Simulation summary

* GaAlN2 (Cm), Cm order with 44% unlike pairs: DFT (PBE) formation energy from the elements -0.93 eV atom⁻¹